Calculated properties

solid Rh(C16H27)(C2H4)2 (C16H27 has SMILES Cc1c(C(C)C)c(C(C)C)[c-](C)c1C(C)C), crystal of discrete molecules packed in P21/c, 4 f.u. in the primitive cell by r²SCAN+rVV10//rev-vdW-DF2 (remark: the same calculation in rev-vdW-DF2 missed its lab check on differences between like compounds) → E$_{sub}$ (no ZPE or thermal corrections) 119.4 kJ/mol, ΔH$_{sub}$(298 K) estimated as ΔE$_{static}$ − 2RT 114.5 kJ/mol
sublimation Ga2(C8H14BO)2(tBu)4(s) → Ga2(C8H14BO)2(tBu)4(g) (C8H14BO has SMILES [O-]B1C2CCCC1CCC2), molecular crystal, space group P1, 1 formula unit per primitive cell by r²SCAN+rVV10//rev-vdW-DF2 (remark: the same calculation in rev-vdW-DF2 missed its lab check on differences between like compounds) → E$_{sub}$ (no ZPE or thermal corrections) 194.7 kJ/mol, ΔH$_{sub}$(298 K) estimated as ΔE$_{static}$ − 2RT 189.8 kJ/mol
solid Zr(C8H9)(C7H7) (C8H9 has SMILES C=CCc1ccc[cH-]1, C7H7 has SMILES C1=CC=C[CH-]C=C1), P21/c molecular crystal, primitive cell of 4 formula units, disorder represented by an ordered model by r²SCAN+rVV10//rev-vdW-DF2 (remark: the same calculation in rev-vdW-DF2 missed its lab check on differences between like compounds) → E$_{sub}$ (no ZPE or thermal corrections) 117.9 kJ/mol, ΔH$_{sub}$(298 K) estimated as ΔE$_{static}$ − 2RT 112.9 kJ/mol
solid Cu(C8H14NO)2 (C8H14NO has SMILES CC([O-])=CC(C)=NC(C)C), crystal of discrete molecules packed in C2/c, 2 f.u. in the primitive cell by PBE0-D4//rev-vdW-DF2 (remark: the same calculation in rev-vdW-DF2 missed its lab check on differences between like compounds) → E$_{sub}$ (no ZPE or thermal corrections) 110.4 kJ/mol, molar sublimation enthalpy Δ_subH_m(298 K) 106.5 kJ/mol, DFT-D4 dispersion term in the electronic sublimation energy 121.2 kJ/mol
solid Ir(C12H21Si)(C2H4)2 (C12H21Si has SMILES Cc1c(C)c([Si](C)(C)C)[c-](C)c1C), molecular crystal, sp. gr. P-1, Z(primitive) = 2, assumed isotypic with the Rh analogue by r²SCAN+rVV10//rev-vdW-DF2 (remark: the same calculation in rev-vdW-DF2 missed its lab check on differences between like compounds) → E$_{sub}$ (no ZPE or thermal corrections) 119.4 kJ/mol, ΔH$_{sub}$(298 K) estimated as ΔE$_{static}$ − 2RT 114.4 kJ/mol
the sublimation 1/2 Cu2(C9H18N2)2(OtBu)2(s) → CuC13H27N2O(g) (C9H18N2 has SMILES CC(C)N1[C-]=[N+](C(C)C)CC1), molecular crystal, space group P21/c, 2 formula units per primitive cell by r²SCAN+rVV10//rev-vdW-DF2 (remark: the same calculation in rev-vdW-DF2 missed its lab check on differences between like compounds) → E$_{sub}$ (no ZPE or thermal corrections) 153.7 kJ/mol, ΔH$_{sub}$(298 K) estimated as ΔE$_{static}$ − 2RT 148.8 kJ/mol
sublimation of 1/4 Nb$_{4}$Cl$_{16}$F$_{4}$(s) to NbCl$_{4}$F(g), molecular solid, space group: P-1, formula units per primitive cell: 1 by PBE0-D4//rev-vdW-DF2 (remark: the same calculation in rev-vdW-DF2 missed its lab check on differences between like compounds) → E$_{sub}$ (no ZPE or thermal corrections) 85.6 kJ/mol, molar sublimation enthalpy Δ_subH_m(298 K) 81.1 kJ/mol
solid Ru(C5H4Br)(C5H5) (C5H4Br has SMILES Brc1ccc[cH-]1), crystal of discrete molecules packed in P21/m, 2 f.u. in the primitive cell by r²SCAN+rVV10//rev-vdW-DF2 (remark: the same calculation in rev-vdW-DF2 missed its lab check on differences between like compounds) → E$_{sub}$ (no ZPE or thermal corrections) 103.5 kJ/mol, molar sublimation enthalpy Δ_subH_m(298 K) 98.2 kJ/mol